DFT results

Al$_{2}$O$_{3}$ on GaAs(001) (As-term.), As dangling bond (backed by two Ga) with added Cl (charge 0; 0.5 Å into the GaAs from the interface; nearest its centre are As at 1.5 Å, Cl at 1.5 Å and Ga at 2.4 Å) in a stack / PBEsol on HSE06 geometries (remark: atoms' shifts narrowly missed their lab check; one small model of the interface; the passivant doesn't stay bonded at the defect; the defect has rebonded away from its first site) / defect-induced initial-state ΔE$_{B}$(As 3d) for one atom at a distance of 1.5 Å from the defect center: 0.21 eV / defect-induced initial-state ΔE$_{B}$(Ga 2p) for one atom at a distance of 2.4 Å from the defect center: -0.02 eV / defect-induced initial-state ΔE$_{B}$(O 1s) for one atom at a distance of 2.8 Å from the defect center: -0.40 eV / defect-induced initial-state ΔE$_{B}$(Ga 2p) for one atom at a distance of 3.0 Å from the defect center: 0.03 eV / defect-induced initial-state ΔE$_{B}$(Al 2p) for one atom at a distance of 3.0 Å from the defect center: -0.26 eV / defect-induced initial-state ΔE$_{B}$(Al 2p) for one atom at a distance of 3.2 Å from the defect center: -0.11 eV